monoclinic BiMoTi₄(010) slab [C2/m], t_film = 3.4 Å / HSE (remark: doubtful: it includes the strain energy of another functional's geometry) / surface energy per unit area: 2.0 J/m^2
trigonal Cu₃Ni₂Pt(11-20) slab [P3m1], t_film = 6.5 Å / GGA-PBEsol / surface energy per unit area: 2.2 J/m^2
CaHfN2 [R-3m], (11-20) surface, 11.4 Å film / GGA-PBEsol / surface energy per unit area: 2.3 J/m^2
tetragonal Al₄LaNb₂(100) slab [I4/mmm], t_film = 14.0 Å / PET-MAD-S 1.6 (machine-learned potential) / surface energy per unit area: 1.7 J/m^2
orthorhombic GeS₂(010) slab [Fdd2], t_film = 9.4 Å / optB88-vdW (remark: doubtful: it includes the strain energy of another functional's geometry) / surface energy per unit area: 0.3 J/m^2
monoclinic Al₃Si₂Y₂(100) slab [C2/m], t_film = 19.8 Å / r²SCAN+D3(BJ) / surface energy per unit area: 1.5 J/m^2
tetragonal Cu₄Pd₅(110) slab [I4/mmm], t_film = 22.7 Å / r²SCAN / surface energy per unit area: 1.7 J/m^2
NiAgIn2 [Imm2], (010) surface, 10.8 Å film / optB86b-vdW (remark: doubtful: it includes the strain energy of another functional's geometry) / surface energy per unit area: 1.1 J/m^2